According to r²SCAN+rVV10 shifted to the HSE06 gap, Y4AgBiS8 [R3m] has a direct absorption edge (α = 1 μm⁻¹) of 2.99 eV, a theoretical onset–gap separation (E_onset − E_gap) of 0.20 eV, a direct absorption edge (α = 10 μm⁻¹) of 3.37 eV, a direct-transition absorption coefficient α(589 nm) of 0.00 per μm and a photovoltaic efficiency limit of a 0.5 μm film from direct optical transitions of 4.5 %.